Simulation summary

- bare In0.5Ga0.5As(110), surface As atom (bonded to 2 In, and to O of the adsorbate; 0.2 Å above the adsorbate-free surface's top heavy atom) beside adsorbed atomic O, coverage 0.69 per nm²: r2SCAN ΔSCF on r2SCAN+rVV10 geometries (remark: its lab check passed, but had no case like this; the alloy is an ordered stand-in; its calibration, in a metal, may not carry over; a bond of the surface opens) As 3d5/2 BE (vs. E_vac of the adsorbate-free surface, one-point calibration to experiment) 46.11 eV